First-principles data

We ran HSE06 on r²SCAN geometries on an O atom (bonded to 3 In and 1 Zn; 2.62 Å from the defect) at interstitial H (charge -1; as a hydroxyl; nearest metals Zn at 2.3 Å, Zn at 2.4 Å, Zn at 2.7 Å, In at 2.7 Å and In at 3.0 Å) in amorphous In-Zn-O with In:Zn = 2:1 (remark: such values missed their lab check; a learned potential made the glass; it may ionize in a larger cell; metals trap two of the electrons, and in HSE06 such forms are almost never as stable as charge +1) and found that its ¹⁷O C_Q is 2.58 MHz.
We ran DFT-PBEsol on adsorbed atomic S on the (0001) surface of Ru (space group P63/mmc) (unreconstructed, with the A step (close-packed, with a square microfacet), on the vicinal (01-19) surface with terraces 10.5 Å wide on average, between A and B steps in turn, one S per 8.1 Å of step, with S in the terrace's middle, in an hcp hollow, bonded to 3 Ru of the terrace) and found that its perpendicular distance d⊥ above the bulk-terminated terrace is 1.60 Å and its nearest S–Ru separation is 2.28 Å.
When aqueous [Cu(H2PO2)(H2O)2] (T-shaped, singlet, ligand bound by 1 O; ligand, in any protonation state: hypophosphite) is calculated with ωB97M-V/SMD//B3LYP-D4 with 12 explicit outer waters, the sum of IAO charges on the outer-shell water molecules is -0.05 e.
We ran transition-state theory with Eckart tunneling on PW6B95-D3(BJ)//ωB97X-D3(BJ) on the formation of W(HCOO)(OH)Cl4 from WOCl4 and HCOOH via gas-phase addition (remark: not checked against measurements; may be far slower at low pressure) and found that its log10 rate constant (cm3 molecule-1 s-1, 100 °C, high-P limit) is -20.9, its log10 rate constant (cm3 molecule-1 s-1, 200 °C, high-P limit) is -19.4, its log10 rate constant (cm3 molecule-1 s-1, 300 °C, high-P limit) is -18.5 and its log10 rate constant (cm3 molecule-1 s-1, 400 °C, high-P limit) is -17.7.
We ran DFT-r2SCAN on interstitial Cr in 4H-SiC (space group P63mc) (in the lowest form on its migration path) (remark: the supercell may bias an open shell's anisotropy; not checked against measurements) and found that its minimum principal component of the elastic dipole tensor, charge state +1, Fermi level at the valence band maximum (positive for expansion) is 4.0 eV, its intermediate principal value of the force dipole tensor (elastic dipole, positive for dilation of the crystal) in the +1 charge state, EF at the valence band top is 15.5 eV and its highest principal component of the elastic dipole tensor, P_max (charge state +1, Fermi level at the valence band maximum, positive for expansion of the host) is 15.5 eV.
When an O vacancy near the interface of orthorhombic Hf0.5Zr0.5O2(100) on amorphous Al2O3 (0.1 Å into the orthorhombic Hf0.5Zr0.5O2 from interface 2, at a site bonded to 1 Al + 1 Hf + 1 Zr) is calculated with DFT-HSE06 (remark: one site in one model), the net spin polarization N↑ − N↓ in charge state +2 is 0.00 μB and the shortest interatomic distance across the vacant site, Al-Hf, for charge state q = +2 is 3.53 Å.
When an O atom (bonded to 2 Ga and 1 Zn at 1.86 to 1.97 Å) in amorphous multicomponent oxide with In, Ga and Zn cations in a mole ratio of 10:1:1 (quenched sample no. 6, free of defects) is calculated with r²SCAN with semicore states (remark: such values missed their lab check; a learned potential made the glass), the ¹⁷O C_Q is 4.59 MHz.
We ran r²SCAN+rVV10 on the reaction O-H* + O-GeMe3* → (O)2GeMe2* + CH4 (later ligand exchange; following O-H* + GeMe4 → O-GeMe3* + CH4; the grafted Ge is bonded to one O of the surface) on amorphous SiO2 with 4.1 OH per nm² (1.45 nm² cell) (remark: one patch of a glass that a learned potential made) and found that its highest occupied level of the slab relative to the vacuum level after the reaction and removal of any gaseous product is -7.56 eV, its post-reaction slab LUMO (vs. vacuum, any volatile product removed) is -1.52 eV and its shift in the cell's dipole toward the vacuum after the step and purge of any gaseous product, referenced to the pre-step surface is 0.01 e Å.
We ran optB86b-vdW on r²SCAN geometries on Hf diffusion via vacancies in cubic RuSi (space group Pm-3m, no. 221) (Si sublattice, paired with V_Si, rich limits at the elemental references or the onset of spontaneous vacancy formation, other compounds not considered) (remark: the same calculation in r2SCAN missed its lab check; diffusion in real samples may be far faster) and found that its Ru-rich activation energy for diffusion via equilibrium vacancies is 3.49 eV and its Si-rich activation energy for diffusion via equilibrium vacancies is 4.09 eV.
When an ordered monolayer of the amine C4H11N (R-NH2 → RNH2*, R = butyl) on unmodified MgO (100) surface (3.79 molecules/nm², 1 per cell) is calculated with BEEF-vdW on rev-vdW-DF2 geometries (remark: this kind of calculation missed its lab check; such changes were mostly too negative), the Φ_coated − Φ_uncoated (step in E_vac at zero band bending) is -1.58 eV.
When a Zn atom (neighbours O at 1.85, 1.97 and 2.10 Å; H at 1.67 Å; nearest metal In at 3.03 Å; 1.67 Å from the defect) at an O vacancy holding one H (charge +1; as H on metal; the missing O was bonded to 2 In and 2 Zn; nearest metals Zn at 1.7 Å, In at 2.2 Å, In at 2.5 Å, Zn at 2.7 Å and Ga at 3.2 Å) in amorphous In-Ga-Zn oxide (In:Ga:Zn = 1:1:2) is calculated with LAK on r²SCAN geometries (remark: such values missed their lab check; a learned potential made the glass), the C_Q (e²qQ/h) of ⁶⁷Zn is -25.1 MHz and the EFG asymmetry parameter η is 0.89.
We ran optB88-vdW//rev-vdW-DF2 on H elimination from adsorbed SiHCl3 to adsorbed SiCl3 on Si-terminated RhSi(011) (MnP-type, lattice axes b < a < c) carrying 7.6 Cl/nm² (surface cell area 1.58 nm²) (remark: the same calculation in rev-vdW-DF2 missed its lab check on clean surfaces' barriers; the layer rearranges into a higher form than its reference, and a lower one may exist; it binds differently on the clean surface) and found that its change in transition-state energy from the clean surface, with both energies relative to the gas is 1.22 eV.
When the reaction Ni(dmap)2* → Ni(CH3N(CH3)CH2C(CH3)O)(dmap)* + H* on Ni/Si-terminated NiSi(111) precovered with 3.9 CH3 per nm² (1.54 nm² cell, dmap: 1-dimethylamino-2-propoxide) is calculated with RPBE//rev-vdW-DF2 (remark: the barrier may be far too high, as the path may not begin at the reactant's lowest pose; the layer rearranges into a higher form than its reference, and a lower one may exist; the clean surface was searched harder than the layer; it binds differently on the clean surface), the change in transition-state energy from the clean surface, with both energies relative to the gas is 3.80 eV.
We ran transition-state theory on PBEsol with r²SCAN+rVV10's prefactor on a single Ir adatom at a B step (with a triangular microfacet) of Re(0001) (remark: the same calculation in r2SCAN+rVV10 missed its lab check on barriers) and found that its Γ_hop per path on the terrace at 25 °C is 34 s⁻¹, its Γ_hop per path on the terrace at 100 °C is 5300 s⁻¹, its Γ_hop per path on the terrace at 250 °C is 1.7e+06 s⁻¹ and its Γ_hop per path on the terrace at 400 °C is 4e+07 s⁻¹.
We ran DD-r²SCAN + one-dimensional multiphonon theory with HSE06 coupling on a N substitutional on O paired with an In vacancy defect (N_O–Vac_In) in bixbyite In2O3 (space group Ia-3, no. 206) (In site with 6 O ligands, mean bond length 2.19 Å, net spin moment 0 μB when the charge is +2 and 1 μB when it is +1) (remark: it has rearranged away from the named sites; one charge is never the lowest (negative U); from an extrapolated curve; other routes probably dominate; such values missed their lab check badly, and real capture can be far faster) and found that its direct multiphonon electron capture cross-section at 300 K, charge state +2 is 1.1e-15 cm².
We ran r²SCAN on r²SCAN+rVV10 geometries on an O atom (in Cl2MoO2; bonded to Mo, and to Ge of the surface) of reacted MoO2Cl2 (inserted into a surface Ge-Ge bond) on hydrogen-passivated Ge(100)-2×1 surface with a single H on every dimer atom (coverage 0.78 × 10¹⁴ cm⁻²) (remark: other products may be lower; less sure, as electrons probably drifted into a level that the hole pulls down) and found that its O Bader charge (core-hole state, incl. hole charge) is -0.72 e and its change in adsorbate Bader electron population from the ground state to the core-hole state (overestimates electron transfer) is 0.42.